{"formula": "HgSe6Zn5", "sg": "P1", "xc": "AK13", "optical transition energy (median) [eV]": 4.862}